Relaxed structures from a DFT study of these cases:
- an N vacancy with added H near the interface of HfO2 on GaN(0001)
- an N vacancy near the interface of HfO2 on GaN(0001)

They can include metastable forms and reference structures, such as a clean host or a free molecule. Learned potentials proposed many of the starting structures, and made any amorphous part.

A periodic cell (Ga75H5Hf36N74O73, charge +4), relaxed in r2SCAN:
263
Lattice="11.4785 0 0 -0.4415 11.47 0 0.3635 -0.1144 23.3649" pbc="T T T"
N 8.921 2.65 0.033
N 5.769 3.462 0.046
N 6.731 0.456 0.065
N 0.589 1.683 0.099
N 2.559 4.048 0.136
N 10.948 4.766 0.124
N 4.868 6.44 0.13
N 10.271 7.901 0.057
N 0.994 10.305 0.097
N 8.012 5.675 0.241
N 1.847 7.082 0.23
N 7.02 8.667 0.192
N 4.167 9.382 0.19
N 3.66 1.039 0.311
N 9.341 10.98 0.282
Ga 4.364 4.625 0.745
Ga 0.55 8.483 0.719
Ga 8.842 9.119 0.688
Ga 2.804 10.647 0.745
Ga 8.49 0.889 0.783
Ga 5.395 1.684 0.827
Ga 10.706 2.961 0.789
Ga 7.54 3.835 0.779
Ga 1.229 5.309 0.835
Ga 9.827 6.152 0.822
Ga 5.852 10.116 0.836
Ga 0.109 0 0.941
Ga 2.247 2.257 0.9
Ga 6.648 6.894 0.954
Ga 3.562 7.669 0.953
N 8.469 0.797 2.741
N 7.571 3.845 2.744
N 4.441 4.605 2.727
N 0.509 8.433 2.712
N 8.886 9.171 2.697
N 2.737 10.705 2.737
N 0.069 -0.003 2.84
N 5.38 1.575 2.768
N 2.267 2.29 2.825
N 10.672 3.034 2.766
N 1.346 5.347 2.785
N 9.772 6.133 2.773
N 5.83 10.005 2.787
N 6.669 6.885 2.851
N 3.583 7.658 2.861
Ga 6.71 0.307 3.412
Ga 3.614 1.015 3.394
Ga 8.901 2.568 3.403
Ga 5.796 3.361 3.391
Ga 2.694 4.088 3.408
Ga 11.072 4.827 3.413
Ga 8.021 5.611 3.43
Ga 4.896 6.356 3.434
Ga 1.787 7.138 3.404
Ga 10.217 7.928 3.369
Ga 7.14 8.698 3.402
Ga 4.063 9.463 3.407
Ga 0.979 10.189 3.396
Ga 9.318 10.945 3.383
Ga 0.5 1.786 3.457
N 10.207 7.9 5.343
N 9.331 10.943 5.346
N 6.703 0.257 5.37
N 3.604 1.013 5.354
N 0.497 1.784 5.405
N 8.9 2.548 5.373
N 5.804 3.324 5.352
N 2.707 4.075 5.372
N 11.088 4.832 5.383
N 8.013 5.598 5.388
N 4.918 6.352 5.377
N 1.807 7.126 5.38
N 7.132 8.66 5.377
N 4.051 9.428 5.37
N 0.948 10.191 5.358
Ga 11.53 -0.01 5.986
Ga 8.475 0.754 5.986
Ga 5.372 1.532 5.963
Ga 2.275 2.283 5.988
Ga 10.656 3.058 6.032
Ga 7.569 3.811 6.005
Ga 4.473 4.576 6
Ga 1.376 5.33 5.996
Ga 9.778 6.121 5.999
Ga 6.679 6.871 5.998
Ga 3.597 7.633 5.952
Ga 0.478 8.416 5.972
Ga 8.899 9.172 6.002
Ga 5.814 9.938 5.99
Ga 2.715 10.698 5.967
N 5.382 1.503 7.92
N 3.598 7.599 7.927
N 0.467 8.409 7.948
N 2.705 10.675 7.926
N 11.524 -0.006 7.957
N 8.488 0.726 7.951
N 2.281 2.266 7.955
N 10.671 3.058 8.023
N 7.571 3.783 7.978
N 4.476 4.558 7.958
N 1.388 5.321 8.004
N 9.776 6.107 7.975
N 6.666 6.845 7.979
N 8.905 9.163 7.981
N 5.806 9.907 7.989
Ga 1.814 7.145 8.418
Ga 6.719 0.252 8.522
Ga 3.623 0.987 8.526
Ga 4.001 9.379 8.511
Ga 0.93 10.201 8.539
Ga 0.524 1.755 8.597
Ga 8.899 2.496 8.584
Ga 5.784 3.278 8.576
Ga 2.738 4.03 8.593
Ga 11.088 4.856 8.629
Ga 8.012 5.578 8.578
Ga 4.895 6.322 8.617
Ga 10.195 7.878 8.63
Ga 7.158 8.616 8.562
Ga 9.35 10.935 8.654
O 1.777 7.218 10.374
N 6.743 0.188 10.512
N 3.659 0.955 10.465
N 5.771 3.233 10.531
N 7.998 5.556 10.538
N 3.984 9.316 10.505
N 0.941 10.208 10.496
N 0.549 1.757 10.592
N 8.906 2.456 10.568
N 2.75 4.003 10.584
N 4.855 6.276 10.614
N 10.195 7.861 10.615
N 7.143 8.607 10.575
N 11.121 4.894 10.685
N 9.374 10.924 10.652
Ga 5.774 9.874 10.767
Ga 7.546 3.746 11.01
Ga 2.361 2.191 11.132
Ga 10.676 3.041 11.081
Ga 1.476 5.323 11.073
Ga 6.661 6.819 11.13
Ga 0.435 8.492 11.092
Ga 2.716 10.681 11.064
Ga 5.408 1.442 11.154
Ga 11.58 -0.018 11.274
Ga 8.46 0.665 11.266
Ga 4.491 4.468 11.348
Ga 9.685 6.116 11.343
Ga 3.575 7.528 11.289
Ga 8.89 9.148 11.367
O 2.416 6.124 12.485
O 5.49 1 12.936
O 7.501 3.588 12.864
O 0.757 8.576 12.945
H 8.872 9.183 12.914
O 2.775 10.641 12.919
O 2.538 1.875 13.004
O 10.588 2.844 12.954
O 6.476 6.749 12.973
O 9.233 6.225 13.141
O 3.912 8.352 13.089
H 3.528 9.308 13.064
O 0.449 0.037 13.154
O 4.752 4.135 13.208
O 8.346 0.661 13.259
Hf 0.712 1.999 13.995
Hf 8.855 2.522 13.972
Hf 1.371 6.925 13.979
Hf 3.992 0.82 14.1
Hf 6.586 4.973 14.075
Hf 1.178 10.137 14.335
Hf 5.41 7.853 14.398
O 11.377 5.834 14.623
O 1.631 3.679 14.651
O 4.856 6.056 14.723
O 6.85 9.234 14.772
O 8.502 4.239 15.072
Hf 3.773 4.369 15.127
Hf 9.389 6.117 15.078
Hf 7.178 11.27 15.068
O 2.89 10.701 15.329
O 10.373 1.973 15.364
O 2.458 5.967 15.397
O 1.499 8.29 15.451
O 5.63 0.398 15.595
O 1.373 0.972 15.575
O 3.918 2.287 15.623
O 7.332 6.556 15.598
O 7.839 1.772 15.763
O 5.831 4.024 15.77
O 11.285 10.052 15.768
O 4.309 8.43 16.102
O 8.743 10.702 16.078
Hf 0.77 4.721 16.228
O 9.69 7.802 16.324
Hf 11.085 0.263 16.71
Hf 7.812 8.72 16.672
O 10.156 4.931 16.772
Hf 5.915 2.162 16.877
Hf 4.238 10.413 16.854
O 2.629 4.139 17.022
Hf 2.935 7.171 17.005
O 6.358 10.196 17.046
Hf 9.274 3.002 17.066
Hf 2.445 2.024 17.241
O 4.518 5.726 17.186
Hf 0.018 8.556 17.222
O 0.319 3.082 17.269
O 0.732 6.43 17.383
Hf 6.564 5.486 17.472
O 7.418 3.491 17.648
O 3.614 0.414 17.851
O 2.027 8.861 17.9
O 6.717 7.524 17.963
O 1.039 0.852 18.105
O 9.89 1.36 18.059
O 10.695 10.184 18.167
O 4.379 2.725 18.251
O 6.187 0.842 18.392
O 8.449 5.947 18.564
O 8.25 9.425 18.627
Hf 10.391 5.739 18.716
Hf 3.696 4.65 18.847
O 4.513 9.752 18.794
O 3.025 6.636 18.995
O 10.748 7.698 19.075
Hf 11.538 2.26 19.244
Hf 6.467 10.482 19.156
O 1.999 3.201 19.334
O 10.092 3.764 19.257
O 5.747 4.886 19.25
Hf 2.91 8.882 19.742
Hf 4.383 0.969 19.763
Hf 7.863 7.548 19.794
Hf 9.731 10.431 19.91
O 8.411 0.086 20.369
O 11.331 0.598 20.468
O 6.502 8.909 20.493
O 2.551 10.695 20.465
O 5.817 -0.058 20.777
O 5.586 2.403 20.755
O 9.997 5.918 20.87
O 1.508 7.923 20.944
O 9.142 8.664 20.927
O 3.867 4.647 20.985
O 4.103 7.849 21.032
O 2.839 1.565 21.13
O 1.312 5.267 21.058
O 11.287 9.805 21.12
O 11.53 2.966 21.217
O 7.95 3.415 21.163
Hf 6.108 4.336 21.192
O 6.882 6.395 21.195
Hf 10.969 7.779 21.271
Hf 7.19 1.273 21.473
Hf 2.031 3.421 21.532
Hf 1.479 -0.086 21.593
Hf 9.918 3.997 21.623
Hf 2.744 6.447 21.614
Hf 5.78 8.037 22.127
H 8.222 5.812 22.623
H 9.774 10.92 22.633
H 3.985 1.031 22.662

A periodic cell (Ga75H5Hf36N74O73, charge +4), relaxed in r2SCAN:
263
Lattice="11.4785 0 0 -0.4415 11.47 0 0.3635 -0.1144 23.3649" pbc="T T T"
N 8.935 2.638 0.022
N 5.783 3.455 0.04
N 6.743 0.453 0.061
N 0.598 1.659 0.101
N 2.569 4.04 0.131
N 10.965 4.761 0.114
N 4.88 6.436 0.126
N 10.281 7.902 0.066
N 1.004 10.297 0.1
N 8.022 5.674 0.244
N 1.856 7.077 0.217
N 7.029 8.666 0.199
N 4.178 9.38 0.198
N 3.669 1.03 0.311
N 9.349 10.97 0.289
Ga 4.378 4.619 0.737
Ga 0.563 8.477 0.722
Ga 8.849 9.113 0.699
Ga 2.811 10.638 0.748
Ga 8.501 0.881 0.78
Ga 5.406 1.678 0.82
Ga 10.717 2.951 0.776
Ga 7.556 3.829 0.766
Ga 1.243 5.306 0.829
Ga 9.839 6.146 0.817
Ga 5.86 10.116 0.84
Ga 2.255 2.247 0.894
Ga 3.572 7.662 0.947
Ga -0.325 11.451 0.949
Ga 6.655 6.889 0.954
N 8.473 0.787 2.74
N 7.577 3.837 2.733
N 4.446 4.599 2.722
N 0.516 8.423 2.715
N 8.892 9.161 2.705
N 2.74 10.696 2.743
N 5.383 1.567 2.763
N 2.272 2.282 2.82
N 10.678 3.025 2.757
N 1.352 5.341 2.78
N 9.779 6.124 2.771
N 5.834 9.999 2.792
N -0.367 11.453 2.847
N 6.671 6.879 2.851
N 3.585 7.65 2.858
Ga 6.713 0.302 3.411
Ga 3.618 1.008 3.39
Ga 8.904 2.56 3.393
Ga 5.801 3.353 3.381
Ga 2.697 4.08 3.402
Ga 11.078 4.817 3.407
Ga 8.024 5.602 3.421
Ga 4.897 6.35 3.432
Ga 1.792 7.129 3.407
Ga 10.226 7.918 3.37
Ga 7.143 8.691 3.403
Ga 4.066 9.453 3.408
Ga 0.983 10.175 3.405
Ga 9.321 10.936 3.385
Ga 0.504 1.776 3.45
N 5.802 3.316 5.341
N 10.214 7.891 5.347
N 9.331 10.933 5.347
N 6.699 0.252 5.37
N 3.603 1.003 5.351
N 0.496 1.769 5.398
N 8.893 2.539 5.364
N 2.703 4.067 5.368
N 11.086 4.82 5.38
N 8.008 5.588 5.378
N 4.912 6.349 5.379
N 1.808 7.114 5.387
N 7.134 8.654 5.378
N 4.05 9.417 5.376
N 0.948 10.171 5.37
Ga 11.531 -0.024 5.987
Ga 8.473 0.746 5.981
Ga 5.367 1.529 5.962
Ga 2.272 2.273 5.981
Ga 10.65 3.041 6.019
Ga 7.563 3.802 5.999
Ga 4.472 4.566 5.988
Ga 1.372 5.32 6
Ga 9.771 6.111 5.989
Ga 6.677 6.862 5.989
Ga 3.59 7.626 5.966
Ga 0.483 8.396 5.994
Ga 8.904 9.161 5.999
Ga 5.814 9.933 5.984
Ga 2.714 10.691 5.968
N 8.481 0.713 7.945
N 5.37 1.504 7.921
N 2.271 2.255 7.943
N 4.472 4.553 7.94
N 2.7 10.669 7.929
N 11.525 -0.028 7.959
N 10.652 3.03 8.002
N 7.555 3.776 7.974
N 1.372 5.306 8.016
N 9.753 6.099 7.959
N 6.659 6.841 7.969
N 3.584 7.6 7.96
N 0.473 8.378 7.988
N 8.912 9.149 7.978
N 5.803 9.908 7.985
Ga 6.711 0.258 8.514
Ga 3.61 0.982 8.53
Ga 1.812 7.111 8.469
Ga 7.159 8.613 8.542
Ga 4.004 9.392 8.51
Ga 0.516 1.742 8.585
Ga 8.878 2.486 8.578
Ga 5.77 3.279 8.588
Ga 2.741 4.017 8.579
Ga 11.047 4.83 8.6
Ga 7.996 5.568 8.576
Ga 4.893 6.308 8.6
Ga 10.185 7.852 8.644
Ga 0.932 10.183 8.552
Ga 9.344 10.923 8.647
N 6.729 0.214 10.507
N 3.638 0.952 10.464
N 2.76 3.997 10.544
N 7.957 5.555 10.539
O 1.814 7.132 10.523
N 7.147 8.617 10.543
N 4.009 9.373 10.529
N 0.947 10.171 10.505
N 0.535 1.74 10.581
N 8.86 2.444 10.561
N 5.741 3.25 10.55
N 11.022 4.845 10.606
N 4.843 6.284 10.586
N 10.185 7.821 10.638
N 9.362 10.909 10.645
Ga 5.806 9.903 10.748
Ga 7.515 3.745 11.036
Ga 1.367 5.196 11.025
Ga 2.349 2.2 11.125
Ga 10.632 3.007 11.051
Ga 6.641 6.842 11.104
Ga 0.42 8.463 11.119
Ga 2.705 10.692 11.122
Ga 11.574 -0.045 11.248
Ga 5.38 1.453 11.153
Ga 3.631 7.614 11.189
Ga 8.448 0.658 11.264
Ga 4.474 4.496 11.384
Ga 9.643 6.074 11.365
Ga 8.884 9.133 11.367
O 1.75 5.404 12.761
O 5.438 1.077 12.943
O 10.548 2.818 12.922
O 7.485 3.635 12.901
O 6.429 6.915 12.944
H 8.85 9.153 12.914
O 2.681 10.79 12.948
O 2.484 1.974 13.003
O 0.714 8.572 12.957
O 0.402 0.002 13.14
O 3.496 7.803 13.062
O 8.308 0.648 13.233
O 9.097 6.095 13.173
O 4.768 4.397 13.262
H 1.523 4.345 13.741
Hf 0.629 1.887 13.942
Hf 1.611 7.007 13.887
Hf 8.822 2.52 13.958
Hf 3.946 0.884 14.114
Hf 6.789 5.2 14.064
Hf 5.152 7.967 14.255
Hf 1.235 10.104 14.322
O 1.431 3.739 14.568
O 0.014 6.054 14.729
O 6.693 9.246 14.71
O 5.144 6.208 14.914
Hf 7.152 11.248 15.04
O 8.692 4.211 15.098
Hf 9.541 6.151 15.116
O 10.377 1.883 15.323
Hf 4.019 4.488 15.276
O 2.588 5.997 15.376
O 2.9 10.744 15.35
O 1.508 8.313 15.493
O 5.63 0.434 15.601
O 1.44 1.079 15.559
O 3.982 2.39 15.615
O 7.853 1.771 15.745
O 7.555 6.534 15.678
O 6.022 4.085 15.751
O 11.329 10.126 15.756
O 8.719 10.645 16.019
O 4.252 8.478 16.083
Hf 0.806 4.817 16.25
O 9.736 7.874 16.337
Hf 7.789 8.692 16.614
Hf 11.095 0.296 16.699
O 10.206 5.022 16.827
Hf 5.997 2.182 16.862
Hf 4.249 10.446 16.854
Hf 9.345 3.047 17.005
O 2.63 4.147 16.982
Hf 2.928 7.21 17.034
O 6.36 10.189 17.029
Hf 2.484 2.05 17.241
O 0.274 3.145 17.232
O 4.538 5.648 17.164
Hf 0.039 8.607 17.198
O 0.822 6.482 17.429
Hf 6.642 5.49 17.468
O 7.508 3.504 17.663
O 3.63 0.451 17.866
O 2.049 8.9 17.932
O 9.905 1.399 18.04
O 6.709 7.524 17.95
O 1.047 0.893 18.065
O 4.435 2.763 18.225
O 10.698 10.221 18.152
O 6.218 0.859 18.372
O 8.479 5.973 18.608
O 8.253 9.425 18.602
Hf 3.73 4.649 18.849
Hf 10.428 5.78 18.771
O 4.528 9.79 18.8
O 3.107 6.656 18.998
O 10.776 7.738 19.087
Hf 6.49 10.499 19.137
Hf 11.557 2.283 19.229
O 5.786 4.905 19.245
O 2.04 3.184 19.287
O 10.145 3.807 19.322
Hf 4.417 0.999 19.763
Hf 7.864 7.588 19.777
Hf 2.933 8.927 19.761
Hf 9.742 10.448 19.894
O 8.433 0.105 20.355
O 11.356 0.615 20.436
O 6.503 8.939 20.492
O 2.564 10.727 20.49
O 5.623 2.427 20.739
O 5.844 -0.031 20.769
O 10.042 5.945 20.909
O 1.516 7.937 20.932
O 9.147 8.69 20.921
O 3.899 4.658 20.981
O 1.351 5.264 20.992
O 4.112 7.875 21.049
O 2.874 1.591 21.132
O 11.288 9.843 21.139
O 11.587 2.958 21.221
O 7.981 3.441 21.166
Hf 6.145 4.364 21.183
O 6.898 6.423 21.194
Hf 10.977 7.822 21.282
Hf 7.219 1.293 21.472
Hf 2.073 3.436 21.521
Hf 1.483 -0.05 21.607
Hf 9.963 4.005 21.602
Hf 2.754 6.464 21.591
Hf 5.801 8.045 22.125
H 8.246 5.811 22.624
H 9.786 10.894 22.64
H 3.997 1.017 22.661

A periodic cell (Ga75H5Hf36N74O73, charge +2), relaxed in r2SCAN:
263
Lattice="11.4785 0 0 -0.4415 11.47 0 0.3635 -0.1144 23.3649" pbc="T T T"
N 8.918 2.635 0.042
N 6.719 0.447 0.067
N 0.576 1.663 0.128
N 5.763 3.454 0.055
N 2.554 4.04 0.13
N 10.942 4.754 0.13
N 4.851 6.44 0.15
N 10.262 7.888 0.071
N 0.985 10.29 0.111
N 1.837 7.07 0.237
N 7.01 8.662 0.206
N 4.153 9.377 0.203
N 3.648 1.031 0.314
N 7.994 5.67 0.264
N 9.33 10.966 0.291
Ga 4.359 4.619 0.743
Ga 0.538 8.469 0.727
Ga 8.835 9.106 0.695
Ga 8.48 0.88 0.784
Ga 5.384 1.679 0.824
Ga 10.697 2.951 0.792
Ga 7.537 3.825 0.777
Ga 1.219 5.294 0.833
Ga 9.814 6.137 0.822
Ga 5.84 10.112 0.841
Ga 2.79 10.642 0.753
Ga 2.233 2.251 0.9
Ga 6.63 6.886 0.962
Ga 3.548 7.663 0.962
Ga -0.343 11.455 0.95
N 8.448 0.79 2.744
N 4.419 4.602 2.733
N 0.489 8.425 2.727
N 8.867 9.165 2.704
N 2.714 10.705 2.746
N 5.355 1.572 2.77
N 2.248 2.286 2.829
N 10.65 3.027 2.775
N 7.55 3.838 2.751
N 1.325 5.342 2.79
N 9.751 6.125 2.779
N 5.808 10.003 2.791
N 0.047 -0.012 2.854
N 6.645 6.88 2.86
N 3.559 7.654 2.873
Ga 6.687 0.308 3.416
Ga 3.591 1.014 3.409
Ga 8.878 2.561 3.411
Ga 5.771 3.357 3.399
Ga 2.672 4.083 3.414
Ga 11.048 4.82 3.419
Ga 7.998 5.606 3.438
Ga 4.873 6.352 3.447
Ga 1.765 7.13 3.419
Ga 10.194 7.919 3.379
Ga 7.118 8.694 3.407
Ga 4.039 9.463 3.412
Ga 0.957 10.183 3.41
Ga 9.293 10.939 3.395
Ga 0.479 1.781 3.465
N 6.669 0.265 5.364
N 3.57 1.014 5.371
N 0.468 1.784 5.413
N 8.863 2.544 5.379
N 5.763 3.326 5.361
N 2.67 4.074 5.375
N 11.053 4.827 5.387
N 7.981 5.599 5.393
N 4.886 6.353 5.392
N 1.777 7.123 5.402
N 10.172 7.896 5.352
N 7.102 8.662 5.371
N 4.019 9.435 5.366
N 0.919 10.189 5.372
N 9.295 10.941 5.357
Ga 11.496 -0.01 5.995
Ga 8.432 0.751 6.008
Ga 5.341 1.531 5.988
Ga 2.242 2.29 6.016
Ga 10.618 3.054 6.047
Ga 7.53 3.811 6.012
Ga 4.428 4.575 6.021
Ga 1.336 5.317 6.008
Ga 9.746 6.115 6.018
Ga 6.652 6.88 6.015
Ga 3.575 7.648 5.965
Ga 0.438 8.417 5.984
Ga 8.861 9.167 6.023
Ga 5.786 9.946 5.989
Ga 2.687 10.697 5.993
N 5.343 1.505 7.939
N 3.565 7.631 7.941
N 5.774 9.924 7.941
N 2.671 10.674 7.95
N 11.485 -0.007 7.958
N 8.431 0.719 7.966
N 2.235 2.29 7.979
N 10.618 3.052 8.023
N 7.519 3.791 7.974
N 4.405 4.562 7.975
N 1.329 5.317 8.016
N 9.737 6.099 7.986
N 6.633 6.868 7.986
N 0.423 8.403 7.965
N 8.861 9.157 7.993
Ga 1.777 7.119 8.348
Ga 3.575 0.998 8.545
Ga 6.661 0.225 8.588
Ga 0.477 1.758 8.61
Ga 8.837 2.496 8.593
Ga 5.732 3.291 8.588
Ga 7.966 5.581 8.588
Ga 4.862 6.328 8.599
Ga 7.087 8.665 8.618
Ga 4.027 9.422 8.566
Ga 0.885 10.208 8.555
Ga 2.666 4.057 8.685
Ga 11.036 4.841 8.689
Ga 10.142 7.865 8.654
Ga 9.305 10.932 8.658
H 2.106 8.506 10.093
O 1.879 7.591 10.365
N 6.667 0.194 10.538
N 3.602 0.972 10.47
N 5.704 3.279 10.532
N 7.934 5.551 10.541
N 3.999 9.402 10.537
N 0.888 10.201 10.517
N 0.495 1.752 10.588
N 8.814 2.447 10.566
N 4.834 6.284 10.57
N 10.106 7.82 10.647
N 7.061 8.669 10.569
N 9.329 10.913 10.641
N 2.642 4.047 10.668
N 11.008 4.83 10.68
Ga 5.358 1.483 11.139
Ga 10.584 2.999 11.081
Ga 7.474 3.75 11.061
Ga 6.641 6.867 11.083
Ga 2.68 10.707 11.124
Ga 8.39 0.65 11.235
Ga 2.311 2.204 11.155
Ga 0.238 8.562 11.223
Ga 11.523 -0.003 11.289
Ga 3.74 7.65 11.25
Ga 5.746 9.948 11.277
Ga 4.422 4.503 11.359
Ga 9.615 6.049 11.386
Ga 8.785 9.147 11.363
Ga 1.279 5.182 11.571
O 5.422 1.299 12.944
O 10.514 2.756 12.94
O 7.459 3.616 12.921
O 6.441 6.887 12.915
H 8.831 9.176 12.914
O 2.646 10.76 12.941
O 2.479 1.899 13.002
O 0.653 8.573 13.001
O 3.44 7.641 13.064
O 5.602 9.859 13.118
O 0.374 0.01 13.152
O 8.293 0.566 13.182
O 4.64 4.377 13.214
O 9.053 6.069 13.194
Hf 1.598 6.974 13.852
Hf 0.663 1.976 13.986
Hf 8.764 2.423 13.959
Hf 3.977 0.815 14.072
Hf 6.798 5.226 14.078
Hf 5.24 8.088 14.179
Hf 1.19 10.149 14.334
O 1.545 3.636 14.65
O 0.039 5.914 14.602
O 5.159 6.194 14.853
Hf 7.051 11.02 14.854
O 6.949 8.92 14.958
O 8.762 4.113 15.094
Hf 9.577 6.062 15.114
Hf 4.012 4.447 15.171
O 2.596 5.955 15.299
O 10.349 1.85 15.352
O 1.504 8.254 15.419
O 2.859 10.702 15.362
O 5.62 0.308 15.538
O 1.375 0.935 15.54
O 3.989 2.307 15.597
O 7.786 1.648 15.665
O 5.997 4.016 15.71
O 7.615 6.341 15.734
O 11.288 10.022 15.771
O 4.257 8.46 16.025
O 8.681 10.623 15.963
Hf 0.857 4.733 16.185
O 9.789 7.759 16.361
Hf 11.037 0.217 16.665
Hf 7.89 8.67 16.691
Hf 6.006 2.105 16.774
O 10.253 4.954 16.822
Hf 4.215 10.379 16.846
Hf 9.359 2.996 16.962
O 2.663 4.129 16.997
Hf 2.969 7.154 16.962
O 6.328 10.126 17.056
Hf 2.459 2.008 17.165
O 0.324 3.096 17.242
O 4.561 5.636 17.15
Hf 0.08 8.539 17.195
O 0.861 6.46 17.341
Hf 6.64 5.435 17.427
O 7.509 3.444 17.601
O 3.607 0.416 17.845
O 2.099 8.873 17.862
O 1.037 0.843 18.04
O 9.907 1.358 18.04
O 6.734 7.467 17.971
O 4.419 2.713 18.218
O 10.68 10.148 18.162
O 6.201 0.835 18.358
O 8.502 5.928 18.623
Hf 10.44 5.727 18.747
O 8.243 9.422 18.658
Hf 3.741 4.612 18.814
O 4.512 9.758 18.815
O 3.103 6.64 18.961
O 10.868 7.662 19.097
Hf 6.464 10.475 19.117
Hf 11.569 2.228 19.207
O 5.798 4.852 19.237
O 2.033 3.179 19.315
O 10.162 3.768 19.331
Hf 4.399 0.983 19.71
Hf 2.928 8.849 19.72
Hf 7.823 7.528 19.789
Hf 9.732 10.407 19.901
O 8.425 0.082 20.373
O 11.363 0.568 20.432
O 6.49 8.914 20.507
O 2.524 10.657 20.451
O 5.599 2.401 20.74
O 5.818 -0.051 20.753
O 10.031 5.898 20.916
O 9.153 8.615 20.897
O 3.89 4.641 20.972
O 1.327 5.252 21.037
O 4.107 7.827 21.044
O 1.528 7.909 20.953
O 2.86 1.538 21.127
O 11.586 2.913 21.224
O 7.97 3.402 21.163
Hf 6.127 4.324 21.16
O 6.866 6.393 21.217
O 11.267 9.791 21.156
Hf 10.984 7.762 21.268
Hf 7.191 1.255 21.459
Hf 2.066 3.403 21.491
Hf 9.958 3.964 21.576
Hf 2.752 6.429 21.62
Hf 1.044 11.36 21.581
Hf 5.776 8.036 22.13
H 8.225 5.787 22.639
H 9.771 10.901 22.642
H 3.971 1.018 22.663
